Crystal  System  Method  Remark  Result
monoclinic gallium oxide  cobalt dopant on a gallium site, charge -1, spin 3/2, on the Ga site with 6 O at a mean 2.00 Å, about Cs symmetry, nucleus: O with 3 Ga at 1.84 to 2.03 Å and 1 Co at 2.09 Å, 2.09 Å from the atom with the most spin, mean of 3 alike  r2SCAN on HSE06 geometries  in a test radical the isotropic part was over 25% off the all-electron value  isotropic ¹⁷O hyperfine coupling a -13.3 MHz; axial ¹⁷O hyperfine coupling b (A∥ = a + 2b) -2.70 MHz
bare Mo(110) surface  Hf atom (bonded to 3 N and 5 C) of intact adsorbed HfCp(NMe2)3, surface coverage 0.89 nm⁻²  r2SCAN on r2SCAN+rVV10 geometries  -  Bader charge of Hf (ground state) 2.06 e; Bader charge of Hf (with the core hole, counting its charge) 1.69 e; adsorbate's gain of Bader electrons with the core hole (which overstates the charge transfer) 1.13
bare Co(0001) surface  Mo atom (in Cl3Mo; bonded to 3 Cl, and to 2 Co of the surface) of the adsorbed product of the step MoCl4* → MoCl3* + Cl* (earlier: MoCl5 dissociates at its bond to Cl), surface coverage 1.19 nm⁻²  r2SCAN ΔSCF on r2SCAN+rVV10 geometries  not checked against measurements; the product may have lower forms; about the mean of a spin-split line; less sure for a transition metal in a compound  core-level Mo 3d5/2 binding-energy shift (relative to Mo bonded to 6 C in gaseous hexacarbonylmolybdenum, after adding the adsorbate-free surface's work function) -1.53 eV; initial-state part of the Mo 3d5/2 shift (relative to Mo bonded to 6 C in gaseous hexacarbonylmolybdenum, after adding the adsorbate-free surface's work function) 1.67 eV; final-state (screening) part of the Mo 3d5/2 shift (relative to Mo bonded to 6 C in gaseous hexacarbonylmolybdenum, after adding the adsorbate-free surface's work function) -3.20 eV
Co5 cluster adsorbed on the bare theta-TaN(0001) surface with Ta termination  most favorable stacked or standing-up configuration  PBEsol  the program warned about an electronic state; its magnetic state differs between methods  shortest Co-Co distance within the cluster 2.20 Å; shortest distance to a surface Ta atom 2.38 Å; net Bader charge on the cluster -1.82 e; net Hirshfeld spin moment on the cluster 4.0 μB; adhesion energy against the free cluster frozen in this shape (positive if bound) 14.11 eV
reaction SiH3CH3* → CH3* + SiH3* on Si-terminated IrSi(011) (axes b < a < c) precovered with 3.2 (Cp) per nm²  surface cell area 1.57 nm²  optB88-vdW//rev-vdW-DF2  not checked against measurements  reaction energy (each species adsorbed separately) -1.20 eV
[MoO₂F(OH)(H₂O)₂](aq)  octahedral coordination, spin singlet  B3LYP-D4/C-PCM with 12 explicit outer waters  -  mean bond length from Mo to F 1.939 Å; mean bond length from Mo to oxo 1.708 Å; mean bond length from Mo to hydroxide 1.893 Å; mean bond length from Mo to water 2.325 Å; number of hydrogen bonds donated to the outer waters 5; number of hydrogen bonds accepted from the outer waters 4
Ge(100)-(2×1)-H phase with all dimers doubly occupied as H–Ge–Ge–H  band of the symmetric C-H stretch of CH3 bonded to Si (3 modes per cell) at the reacting site after the step Ge-H* + SiMe3(NMe2) → Ge-SiMe3* + HNMe2, cell area 1.3 nm²  r2SCAN+rVV10  not checked against measurements; this method's intensities are noisy on Si and Ge, and weak ones by twofold or more; the product may have lower forms  infrared intensity (per cell, field normal to the surface) 5.3 km/mol
the gas-phase dissociative electron attachment e⁻ + InBr3(SMe2) → InBr2(SMe2) + Br⁻  -  ωB97M-V//ωB97X-D3(BJ)  not checked against measurements  thermochemical threshold energy at 0 K 0.14 eV
gas-phase electron-impact dissociative ionization ScH + e⁻ → H⁺ + Sc + 2e⁻  -  CCSD(T)//ωB97X-D3(BJ)  not checked against measurements; a ground state's spin is unsure  thermochemical threshold energy at 0 K 15.87 eV
NiCl₂(101̄4)  reaction Ni(PF3)* + 2 Cl* → Ni vacancy + NiCl2(PF3)(g) at a top Ni atom (originally bonded to 5 Cl), 1.44 nm² surface cell  RPBE//r2SCAN+rVV10  not checked against measurements; another spin state is close in energy  desorption energy of the etch product 1.15 eV
amorphous HfO₂ surface with OH at an areal density of 6.7 nm⁻²  surface Hf atom (bonded to 6 O, and to O of the adsorbate; 3.0 Å below the adsorbate-free surface's top heavy atom) beside intact adsorbed MeOH, surface coverage 0.84 nm⁻²  PBEsol ΔSCF on r2SCAN+rVV10 geometries  its lab check passed, but had no case like this; one small patch, and a learned potential made the glass; its calibration, in a metal, may not carry over; less sure for a transition metal in a compound  core-level Hf 4f7/2 binding energy (from the vacuum level of the adsorbate-free surface, calibrated to one measured line) 20.55 eV
N on O's site in amorphous InGaZnO4 (cooled at 3 K/ps)  at an O site originally bonded to Ga at 1.89 Å, Ga at 1.89 Å, Ga at 1.92 Å  DD-PBE0  a learned potential made the glass; not checked against measurements, and a related check on crystals missed; a single hole may be bound too weakly; one site in one model; includes a lasting rearrangement of the glass  effective correlation energy U -0.59 eV